Simulation summary

1. monoclinic AgCdCuS$_2$SiTe$_2$ in No. 5: PET-OMAD-S+D3(BJ) (machine-learned potential) ΔE$_{mix}$ vs. Fmm2 Cu$_2$CdSiS$_2$Te$_2$ and Fmm2 Ag$_2$CdSiS$_2$Te$_2$ -1.424 meV atom⁻¹